Q: What does GW (G₀W₀@PBE) give for Li₂SiN₂ (I4/mmm, tetragonal) (same cell size and shape as Li₂CN₂)?
A: The calculated band gap is 1.73 eV.

Task: estimate the PBE result for chalcopyrite CuInS2 (I-42d).
Answer: calculated band gap 0.00 eV
Measurements on it find a band gap of 1.54 eV (chalcopyrite, 298 K).

Task: estimate the GW (G₀W₀@PBE) result for zinc-blende CdS (F-43m) (+1.2% uniaxial strain along [111]).
Answer: calculated band gap 1.89 eV
When unstrained CdS (sphalerite, F-43m) is measured, the band gap is 2.42 eV (298 K).

Q: What does mBJ give for ZnSiN₂ (P3m1, trigonal) (+2% biaxial strain parallel to (0001), zero out-of-plane strain)?
A: The calculated band gap is 1.14 eV.

Task: estimate the PBEsol result for Cu₃Ir (Pm3̄m, cubic).
Answer: calculated band gap 0.00 eV

Task: estimate the PBEsol result for T2-MgAl₂C₂ (P3̄m1, trigonal) (uniaxially strained by -2% along [112̄0]).
Answer: calculated band gap 1.63 eV

Task: estimate the PBEsol result for HfTiH₄ (P4/mmm, tetragonal).
Answer: calculated band gap 0.00 eV

Q: What does rev-vdW-DF2 give for Cd₂SSe (P4̄m2, tetragonal)?
A: The calculated band gap is 0.58 eV.